Computed values

GaN, Mn–H complex (Mn_Ga–H_i), charge +1, spin 2, about Cs symmetry, nucleus: Mn with 4 N at 1.89 to 2.43 Å, 1 H at 1.94 Å and 2 Ga at 2.72 Å, part of the defect and with the most spin
functional: DD-PBE0 on HSE06 geometries
remark: not checked against measurements
quadrupole coupling eQVzz/h of ⁵⁵Mn: -77.7 MHz

zircon-type HfSiO4, Sb on the Hf site, charge -2, spin 1/2, about D2d symmetry, nucleus: Sb with 4 O at 2.25 Å, part of the defect and with the most spin
functional: DD-PBE0 on HSE06 geometries
remark: this charge is never the stable one; the isotropic part lacks core polarization
isotropic ¹²¹Sb hyperfine coupling a: -754 MHz
axial ¹²¹Sb hyperfine coupling b (A∥ = a + 2b): 629 MHz

CHNH on Al-terminated D0₂₃-ZrAl3(110)
functional: optB88-vdW//rev-vdW-DF2
remark: the same calculation in rev-vdW-DF2 missed its lab check
formation energy (against CH4(g), NH3(g) and H2(g)): 0.86 eV

hexagonal La2O3 (space group P-3m1), Bi on La's site, charge +1, spin 1/2, about C3v symmetry, nucleus: O with 1 Bi at 2.14 Å and 3 La at 2.42 to 2.43 Å, 2.75 Å from the atom with the most spin
functional: r²SCAN on HSE06 geometries
remark: this charge is never the stable one; in a test radical the isotropic part was over 25% off the all-electron value
isotropic ¹⁷O hyperfine coupling a: 4.10 MHz
axial ¹⁷O hyperfine coupling b (A∥ = a + 2b): -1.12 MHz

GaN(1-100)–SiO2 interface structure, Ga atom (bonded to 3 N at 1.96 to 1.97 Å and 1 Ga at 2.85 Å; 1.9 Å from the defect's centre; 3.7 Å into the GaN from the interface) at an N vacancy (charge 0; spin moment 1 μB; 4.4 Å into the GaN from the interface) in a stack
functional: PBEsol ΔSCF on HSE06 geometries
remark: atoms' shifts narrowly missed their lab check; one small model of the interface; the mean of any spin-split line
core-level Ga 2p binding-energy shift (relative to the same atom without the defect): -0.22 eV

α-cristobalite SiO2(101) with 4.9 single silanols per nm², band of the bend of OH bonded to Si (3 modes per cell) at the reacting site after the step O-H* + Mo(NMe2)4 → O-Mo(NMe2)3* + HNMe2, 1.6 nm² cell
functional: DFT (PBEsol)
remark: such values missed their lab check in r2SCAN+rVV10; the product may have lower forms
harmonic wavenumber (intensity-weighted mean): 1036 cm-1

a-GaZnO (Ga:Zn = 1:2), O atom (of a hydroxyl; neighbours Ga at 1.88 Å (which has 4 O), Zn at 1.98 Å (4 O); H at 1.037 Å; 1.04 Å from the defect) at interstitial H (charge +1; as a hydroxyl; nearest metals Ga at 2.3 Å, Zn at 2.4 Å, Ga at 2.4 Å, Ga at 2.6 Å and Zn at 2.7 Å)
functional: LAK on r²SCAN geometries
remark: such values missed their lab check; a learned potential made the glass
quadrupole coupling C_Q of ¹⁷O: 5.17 MHz
field-gradient asymmetry η: 0.17

*HCOOH → *CHOH + *O on CH3*-precovered Ru(0001), 5.9 CH3* nm⁻², lateral cell area: 1.02 nm²
functional: harmonic transition-state theory on r²SCAN+rVV10//rev-vdW-DF2
remark: the same calculation in rev-vdW-DF2 missed its lab check on clean surfaces' barriers; an adsorbed state may be short-lived
log10 of the backward rate constant in s⁻¹ (300 °C, per site at unit coverages): 2.9